First-principles data

[r2SCAN+D4] HIO in Pnma: formation energy from the elements = -0.49 eV/atom
[DFT-r2SCAN] Sr2Ga in I4/mmm: cell volume per atom = 37.7 Å3/atom